- Pt (R-3m): AM05 DOS within ~0.2 eV of EF 1.858 states/eV per atom, average band velocity magnitude at EF 3.510 10⁵ m/s
- intermetallic Ta2Cu (No. 139): DFT-LDA DOS within ~0.2 eV of EF 0.732 states/eV per atom, average band velocity magnitude at EF 4.879 10⁵ m/s